the Boltzmann equation for a metal (r2SCAN, scaled by Ziman's formula, with PBEsol's spin-orbit correction) predicts that C2NTa3 (R-3m, #166) (spin-orbit: if heavy) has an electrical resistivity due to phonon scattering at 77 K in the Ziman approximation, using r2SCAN with any correction for spin-orbit interaction of 7.21 μΩ·cm. the Boltzmann equation for a metal (r2SCAN, scaled by Ziman's formula, with PBEsol's spin-orbit correction) gives Ge2Lu3Si2 (Immm, #71) (spin-orbit: if heavy) an electrical resistivity due to phonon scattering at 77 K in the Ziman approximation, using r2SCAN with any correction for spin-orbit interaction of 5.36 μΩ·cm. the Boltzmann equation for a metal (r2SCAN, scaled by Ziman's formula, with PBEsol's spin-orbit correction) predicts that Hf2PbB (P63/mmc) (spin-orbit: if heavy) has an electrical resistivity due to phonon scattering at 77 K in the Ziman approximation, using r2SCAN with any correction for spin-orbit interaction of 2.86 μΩ·cm. the Boltzmann equation for a metal (r2SCAN, scaled by Ziman's formula, with PBEsol's spin-orbit correction) gives GaPt4Zn3 (Pmmm, #47) (spin-orbit: if heavy) an electrical resistivity due to phonon scattering at 77 K in the Ziman approximation, using r2SCAN with any correction for spin-orbit interaction of 1.21 μΩ·cm. the Boltzmann equation for a metal (r2SCAN, scaled by Ziman's formula, with PBEsol's spin-orbit correction) gives NTa2 (P-3m1, #164) (spin-orbit: if heavy) an electrical resistivity due to phonon scattering at 77 K in the Ziman approximation, using r2SCAN with any correction for spin-orbit interaction of 2.87 μΩ·cm. the Boltzmann equation for a metal (r2SCAN, scaled by Ziman's formula, with PBEsol's spin-orbit correction) gives HgIn2Te2 (P2_1/m, #11) an electrical resistivity due to phonon scattering at 77 K in the Ziman approximation, using r2SCAN with any correction for spin-orbit interaction of 16.91 μΩ·cm. the Boltzmann equation for a metal (r2SCAN, scaled by Ziman's formula, with PBEsol's spin-orbit correction) predicts that H6Th2Y (I4/mmm, #139) (spin-orbit: if heavy) has an electrical resistivity due to phonon scattering at 77 K in the Ziman approximation, using r2SCAN with any correction for spin-orbit interaction of 1.95 μΩ·cm. the Boltzmann equation for a metal (r2SCAN, scaled by Ziman's formula, with PBEsol's spin-orbit correction) gives B4HfZr (P6/mmm, #191) (spin-orbit: if heavy) an electrical resistivity due to phonon scattering at 77 K in the Ziman approximation, using r2SCAN with any correction for spin-orbit interaction of 0.35 μΩ·cm. the Boltzmann equation for a metal (r2SCAN, scaled by Ziman's formula, with PBEsol's spin-orbit correction) predicts that CsCl-type OsTi (spin-orbit: if heavy) has an electrical resistivity due to phonon scattering at 77 K in the Ziman approximation, using r2SCAN with any correction for spin-orbit interaction of 0.48 μΩ·cm. the Boltzmann equation for a metal (r2SCAN, scaled by Ziman's formula, with PBEsol's spin-orbit correction) predicts that Bi2MgPdRh2 (Cmmm, #65) (spin-orbit: if heavy) has an electrical resistivity due to phonon scattering at 77 K in the Ziman approximation, using r2SCAN with any correction for spin-orbit interaction of 8.32 μΩ·cm. the Boltzmann equation for a metal (r2SCAN, scaled by Ziman's formula, with PBEsol's spin-orbit correction) predicts that As2Sc5Te4 (P2/m, #10) (spin-orbit: if heavy) has an electrical resistivity due to phonon scattering at 77 K in the Ziman approximation, using r2SCAN with any correction for spin-orbit interaction of 4.63 μΩ·cm. the Boltzmann equation for a metal (r2SCAN, scaled by Ziman's formula, with PBEsol's spin-orbit correction) predicts that Cu2NaSb2Sr (P-3m1, #164) (spin-orbit: if heavy) has an electrical resistivity due to phonon scattering at 77 K in the Ziman approximation, using r2SCAN with any correction for spin-orbit interaction of 2.87 μΩ·cm. the Boltzmann equation for a metal (r2SCAN, scaled by Ziman's formula, with PBEsol's spin-orbit correction) gives Au4Mg3Ta3 (P4/mmm, #123) (spin-orbit: if heavy) an electrical resistivity due to phonon scattering at 77 K in the Ziman approximation, using r2SCAN with any correction for spin-orbit interaction of 5.55 μΩ·cm. the Boltzmann equation for a metal (r2SCAN, scaled by Ziman's formula, with PBEsol's spin-orbit correction) predicts that Sb3Sc4Se (Cmmm, #65) has an electrical resistivity due to phonon scattering at 77 K in the Ziman approximation, using r2SCAN with any correction for spin-orbit interaction of 3.07 μΩ·cm. the Boltzmann equation for a metal (r2SCAN, scaled by Ziman's formula, with PBEsol's spin-orbit correction) gives SSc2Te (P6_3/mmc, #194) (spin-orbit: if heavy) an electrical resistivity due to phonon scattering at 77 K in the Ziman approximation, using r2SCAN with any correction for spin-orbit interaction of 4.94 μΩ·cm. the Boltzmann equation for a metal (r2SCAN, scaled by Ziman's formula, with PBEsol's spin-orbit correction) predicts that CTi2Tl (R-3m, #166) (spin-orbit: if heavy) has an electrical resistivity due to phonon scattering at 77 K in the Ziman approximation, using r2SCAN with any correction for spin-orbit interaction of 1.68 μΩ·cm.